Computed values

LuCuO3 [Pnma] was studied in r2SCAN, where its wavenumber of the highest-lying longitudinal polar phonon equals 675 1/cm.
half-Heusler LuNiSb was studied in r2SCAN, where its wavenumber of the highest-lying longitudinal polar phonon equals 203 1/cm.
Within r2SCAN, PtS2 [Fd-3m] is found to have a wavenumber of the highest-lying longitudinal polar phonon of 330 1/cm.
Within r2SCAN, Al11O15N [P1] is found to have a wavenumber of the highest-lying longitudinal polar phonon of 981 1/cm.
Within r2SCAN+U and HSE06, Ba2HfMoO6 [I4/mmm] is found to have a wavenumber of the highest-lying longitudinal polar phonon of 714 1/cm.
Within r2SCAN and HSE06, LiIrF6 [R-3] is found to have a wavenumber of the highest-lying longitudinal polar phonon of 698 1/cm.
Within r2SCAN, ordered BeTe0.6Se0.4 [I-4m2] is found to have a wavenumber of the highest-lying longitudinal polar phonon of 553 1/cm.
Within r2SCAN and PBEsol+U, Gd6IrO12 [R-3] is found to have a wavenumber of the highest-lying longitudinal polar phonon of 628 1/cm.
BaSrMgSb2 [Cmc2_1] was studied in r2SCAN and r2SCAN+rVV10, where its wavenumber of the highest-lying longitudinal polar phonon equals 261 1/cm.
CaLa2HfO6 [P2_1/c] was studied in r2SCAN, where its wavenumber of the highest-lying longitudinal polar phonon equals 626 1/cm.
Y2(CN2)3 [R-3c] was studied in r2SCAN, where its wavenumber of the highest-lying longitudinal polar phonon equals 2253 1/cm.
PtBe5 [F-43m] was studied in r2SCAN, where its wavenumber of the highest-lying longitudinal polar phonon equals 753 1/cm.
Within r2SCAN, Nd2Be2SiO7 [P-42_1m] is found to have a wavenumber of the highest-lying longitudinal polar phonon of 1075 1/cm.
Within r2SCAN+U and HSE06, Ba2NiIrO6 [Fm-3m] is found to have a wavenumber of the highest-lying longitudinal polar phonon of 690 1/cm.
SrAg2O4 [I4_1/a] was studied in r2SCAN, where its wavenumber of the highest-lying longitudinal polar phonon equals 646 1/cm.
Within r2SCAN+rVV10 and HSE06, Mg4MnSe5 [Cm] is found to have a wavenumber of the highest-lying longitudinal polar phonon of 341 1/cm.
Within r2SCAN and HSE06, PtRhF6 [P-1] is found to have a wavenumber of the highest-lying longitudinal polar phonon of 622 1/cm.
Within r2SCAN, NaBrO3 [P2_13] is found to have a wavenumber of the highest-lying longitudinal polar phonon of 844 1/cm.
Within r2SCAN, SrGa2S4 [Cccm] is found to have a wavenumber of the highest-lying longitudinal polar phonon of 387 1/cm.
Within r2SCAN and r2SCAN+rVV10, Ag2MgGeTe4 [I-42m] is found to have a wavenumber of the highest-lying longitudinal polar phonon of 260 1/cm.
SrCaSeS [R3m] was studied in r2SCAN and r2SCAN+rVV10, where its wavenumber of the highest-lying longitudinal polar phonon equals 300 1/cm.
Within r2SCAN+U and HSE06, NiFe2(PO4)2 [P2_1/c] is found to have a wavenumber of the highest-lying longitudinal polar phonon of 1155 1/cm.
Within r2SCAN, MgRh2Se4 [Fd-3m] is found to have a wavenumber of the highest-lying longitudinal polar phonon of 286 1/cm.
Within r2SCAN, orthorhombic As2O5 is found to have a wavenumber of the highest-lying longitudinal polar phonon of 968 1/cm.
Within r2SCAN, Ag2Ta4O11 [R-3c] is found to have a wavenumber of the highest-lying longitudinal polar phonon of 890 1/cm.
BaAgTeF [P4/nmm] was studied in r2SCAN and r2SCAN+rVV10, where its wavenumber of the highest-lying longitudinal polar phonon equals 319 1/cm.
CuAl3Se5 [P1] was studied in r2SCAN, where its wavenumber of the highest-lying longitudinal polar phonon equals 424 1/cm.
ordered PtSe0.25S0.75 [P-4m2] was studied in r2SCAN, where its wavenumber of the highest-lying longitudinal polar phonon equals 460 1/cm.
Within r2SCAN, HfSnO4 [I-4m2] is found to have a wavenumber of the highest-lying longitudinal polar phonon of 763 1/cm.
GdGaO3 [Pnma] was studied in PBEsol, where its wavenumber of the highest-lying longitudinal polar phonon equals 623 1/cm.
Within r2SCAN, ilmenite NaBiO3 [R-3] is found to have a wavenumber of the highest-lying longitudinal polar phonon of 581 1/cm.
columbite CoNb2O6 was studied in r2SCAN+U and HSE06, where its wavenumber of the highest-lying longitudinal polar phonon equals 879 1/cm.